Task: estimate the PBEsol result for CaIr2SiP (I4mm).
Answer: computed energy band gap 0.00 eV

Q: What does r2SCAN+rVV10 give for NaSi2P3 (Cc)?
A: The formation enthalpy is -0.23 eV per atom.

Task: estimate the PBEsol result for TaRu3C (Pm-3m).
Answer: net magnetic moment μ 0.00 μ_B/atom

Task: estimate the r2SCAN, for the best-conducting or the mean polarisation result for BaIr2Si2 (I4/mmm) (wavelength: 633, thickness: 10) (remark: above a zero of ε1 at 1.20 eV that is too damped to count).
Answer: lowest plasmon excitation energy (polarization-averaged or polarized along the best-conducting direction) 8.92 eV

When TlSbS2 (weissbergite, P-1) is measured, the density is 5.79 g/cm³.
Task: estimate the r²SCAN result for TlSbS2 (R3).
Answer: volumetric mass density 5.88 g/cm3, formation energy with respect to competing phases 38 meV atom⁻¹ and cohesive energy 3.02 eV per atom

Q: What does Boltzmann equation in r2SCAN, with Sn's mass set to 27 give for La2Sn2O7 (Fd-3m) (temperature: 300, grain: 20, mass of: Sn, mass: 27.0)?
A: The κ_l,avg (300 K, BTE, r2SCAN, mass of one element modified) is 7.17 W/mK, the largest principal value of the r2SCAN BTE lattice thermal conductivity tensor at 300 K with the mass of one element artificially altered is 7.17 W/mK, the r2SCAN BTE phonon thermal conductivity κ_ph in the direction of poorest heat conduction at 300 K, with one element assigned a different mass is 7.17 W/mK, the lattice thermal conductivity anisotropy κ_max/κ_min at 300 K with one element's mass changed (BTE, r2SCAN) is 1.00, the r2SCAN BTE isotope-pure κ_ph at T = 300 K, averaged over directions, with one element assigned a different mass is 7.20 W/mK and the average frequency-normalised phonon broadening at 300 K from Boltzmann transport in r2SCAN with a modified mass for one element is 2.0 %.

Task: estimate the r²SCAN result for NiPtS2 (Pmna).
Answer: formation enthalpy -0.49 eV per atom

Task: estimate the r²SCAN result for SrGaAlO4 (P21).
Answer: m*_DOS,e 0.41 m_0, smallest principal value of the conduction-band effective mass tensor 0.41 m_0, effective electron mass m_n* in the direction of largest mass 0.44 m_0, energy of the next band above the CBM at the same k-point, relative to the CBM 2.34 eV, hole density-of-states effective mass 13.24 m_0 and lowest hole effective mass in any crystal direction 10.30 m_0

Q: What does time-dependent r2SCAN give for LiMoIr6 (P-6m2)?
A: The main peak position of the TDDFT energy-loss function is 30.2 eV.

Task: estimate the r2SCAN+rVV10 result for Hg3I (Cmmm).
Answer: minimum principal-axis plasma energy ħω_p,min 1.66 eV, solar absorptance α_s (flat surface) 54 %, localised surface plasmon Q factor (−ε_1/ε_2) for 633 nm light 0.00, power reflection coefficient at 633 nm 48 %, luminous transmittance in daylight (10 nm film) 23 % and reflectance difference between polarizations at 633 nm 13 points

Q: What does r²SCAN give for Cs4RbAu2Cl3 (P2/m)?
A: The clamped-ion permittivity ε_∞ computed with the r2SCAN functional is 3.59.

Task: estimate the r2SCAN, of the electrons alone, at long wavelengths result for InGa3Se6 (P1).
Answer: real part of the refractive index 2.583 and optical anisotropy Δn 0.090

Q: What does HSE06+D3 give for PbFCl-type PbIF?
A: The net magnetic moment μ is 0.00 μ_B/atom.

Task: estimate the r²SCAN result for TiIn3 (Cmmm).
Answer: volumetric mass density 7.33 g/cm3, formation energy with respect to competing phases 55 meV atom⁻¹, cohesive energy 3.13 eV per atom and DOS(E_F) 0.50 per eV per atom

Q: What does HSE06 give for Si(OH)F3 (C222_1)?
A: The computed smallest valence-to-conduction band separation at the same k-point is 8.90 eV.

Task: estimate the PBEsol, Reuss's bound at 300 K result for YHgTlPb (P4_2/mmc).
Answer: B_R (300 K, PBEsol) 56.1 GPa

Q: What does r²SCAN give for Ag4SiO4 (P42/n)?
A: The formation enthalpy is -1.11 eV per atom.

Q: What does r²SCAN give for K4Al3Si3O12Cl (P-43n)?
A: The volumetric mass density is 2.28 g/cm3, the formation energy with respect to competing phases is 3 meV atom⁻¹ and the cohesive energy is 5.72 eV per atom.

Q: What does r²SCAN give for MgMo2N3 (R-3m)?
A: The net magnetic moment μ is 0.00 μ_B/atom.

Q: What does r²SCAN give for cubic perovskite SrPdH3 (no spin)?
A: The V/N is 11.2 Å3/atom.

Q: What does r2SCAN+rVV10 give for SbOBr (Pnma)?
A: The volumetric mass density is 5.12 g/cm3, the formation energy with respect to competing phases is 1 meV atom⁻¹ and the cohesive energy is 3.50 eV per atom.

Q: What does r²SCAN give for Pb4MgIn2O8 (P-1)?
A: The volumetric mass density is 8.09 g/cm3, the formation energy with respect to competing phases is 141 meV atom⁻¹ and the cohesive energy is 4.24 eV per atom.

Q: What does r²SCAN give for BaAgPS4 (I-4)?
A: The volumetric mass density is 3.80 g/cm3, the formation energy with respect to competing phases is 9 meV atom⁻¹ and the cohesive energy is 3.89 eV per atom.

When Bi2Se3 (R-3m) is measured, the formation enthalpy is -140.2 kJ/mol.
Q: What does r2SCAN+rVV10 give for Bi2Se3 (P-3m1)?
A: The formation enthalpy is -0.43 eV per atom.